{"formula": "ceria (CeO2)", "sg": "Fm-3m", "case": "Ir on Ce's site", "xc": "DD-RSH-CAM", "remark": "spin-orbit coupling matters here, and is left out; less sure for a partly filled d or f shell; r2SCAN misplaces the host's 4f levels; a charge may not be stable", "transition level above valence band (-1/-2) [eV]": 3.18, "transition level below conduction band (-1/-2) [eV]": 1.95, "transition level above valence band (-2/-3) [eV]": 3.38, "transition level below conduction band (-2/-3) [eV]": 1.75}
{"formula": "cubic indium(III) oxide", "case": "Mg–Zn complex (Mg_In–Zn_In), in its lowest form at each charge", "xc": "HSE06 hybrid DFT", "remark": "the pair may not be bound; its two charges lie on unlike sites or axes; not checked against measurements", "transition level above valence band (0/-2) [eV]": 1.72, "pressure coefficient of the transition level's height above the valence band (0/-2) [meV/GPa]": 4, "pressure coefficient of the transition level's depth below the conduction band (0/-2) [meV/GPa]": 33}
{"formula": "zincblende zinc selenide", "case": "Au-on-Zn substitution (Au_Zn), net spin 2 μB at charge +1 and 1 μB at charge 0", "xc": "HISS", "remark": "this method missed its lab check", "transition level above valence band (+1/0) [eV]": 0.20, "transition level below conduction band (+1/0) [eV]": 2.66}
{"formula": "tetragonal ZrSiO4 (zirconium silicate)", "sg": "I41/amd", "case": "W-on-Zr substitution (W_Zr)", "xc": "G₀W₀@r²SCAN + r²SCAN relaxation energies", "remark": "spin-orbit coupling matters here, and is left out; less sure for a partly filled d or f shell; the host's gap may be too narrow; not converged with the cell's size; not checked against measurements", "transition level above valence band (+2/+1) [eV]": 2.85}
{"formula": "MgAl2O4 spinel", "sg": "Fd-3m", "case": "Re on Al's site", "xc": "r²SCAN with HSE06 band edges", "remark": "spin-orbit coupling matters here, and is left out; less sure for a partly filled d or f shell; the host's gap may be too narrow", "transition level above valence band (+2/+1) [eV]": 1.74, "transition level below conduction band (+2/+1) [eV]": 5.44, "transition level above valence band (+1/0) [eV]": 4.64, "transition level below conduction band (+1/0) [eV]": 2.55, "transition level above valence band (0/-1) [eV]": 5.76, "transition level below conduction band (0/-1) [eV]": 1.42}
{"formula": "interstitial O in amorphous In-Zn oxide (In:Zn = 5:1)", "case": "at a site where it rests at charge 0 as a peroxide ion, with O bonded to In at 2.19 Å, In at 2.20 Å, In at 2.64 Å, and O bonded to In at 2.13 Å, In at 2.29 Å", "xc": "HSE06 hybrid DFT", "remark": "a learned potential made the glass; not checked against measurements, and a related check on crystals missed; one site in one model; includes a lasting rearrangement of the glass", "transition level above valence band (0/-2) [eV]": 1.38}
{"formula": "orthorhombic tantalum(V) nitride", "case": "Ir-on-Ta substitution (Ir_Ta), on the 8f site with 6 N neighbours at a mean 2.09 Å", "xc": "DD-RSH-CAM", "remark": "spin-orbit coupling matters here, and is left out; less sure for a partly filled d or f shell; a charge may not be stable; an unsure finite-size correction", "transition level above valence band (+6/+5) [eV]": 0.13, "transition level below conduction band (+6/+5) [eV]": 2.18}
{"formula": "2H-molybdenum disulphide", "sg": "P63/mmc", "case": "Sc-on-Mo substitution (Sc_Mo)", "xc": "DD-RSH-CAM + a hydrogenic model with r²SCAN's band mass", "remark": "less sure for a partly filled d or f shell; this method missed its lab check", "transition level above valence band (0/-1) [eV]": 0.09, "transition level below conduction band (0/-1) [eV]": 1.29}
{"formula": "extra Au atom in amorphous fluorosilicate glass (SiOF) with 7% F", "case": "mean over cells' lowest sites", "xc": "HSE06 on r²SCAN geometries", "remark": "not checked against measurements; the glass is a bond-switching model; charge or spin leaves the guest in some cells; an electronic state is unsure; this method may prefer other sites; inside a band", "transition level above valence band (+3/+2) [eV]": -1.28}
{"formula": "beta-gallium(III) oxide", "case": "Sr-on-Ga substitution (Sr_Ga), on the Ga site with 6 O neighbours at a mean 2.00 Å, net spin 1 μB at charge 0 and 0 μB at charge -1", "xc": "HSE06 hybrid DFT", "remark": "the same atoms are lower as another defect", "transition level above valence band (0/-1) [eV]": 0.92, "transition level below conduction band (0/-1) [eV]": 3.29}
{"formula": "4H-silicon carbide", "case": "complex formed by a vanadium-on-Si substitution and the C vacancy, in its lowest form at each charge", "xc": "HSE06 hybrid DFT", "remark": "the spin is unsure; not checked against measurements", "transition level above valence band (0/-1) [eV]": 1.75, "pressure coefficient of the transition level's height above the valence band (0/-1) [meV/GPa]": -3, "pressure coefficient of the transition level's depth below the conduction band (0/-1) [meV/GPa]": 6}
{"formula": "zinc-blende GaAs", "sg": "F-43m", "case": "Mg on Ga's site next to interstitial H, in its lowest form at each charge", "xc": "DD-r²SCAN", "remark": "the pair may not be bound", "transition level above valence band (0/-2) [eV]": 1.26, "pressure coefficient of the transition level's height above the valence band (0/-2) [meV/GPa]": -18, "pressure coefficient of the transition level's depth below the conduction band (0/-2) [meV/GPa]": 131}